At the vdW-DF-cx level, Sc2HfInC in P4/mmm (+1% uniaxial strain along [110]) shows an atomic volume of 18.3 Å3/atom.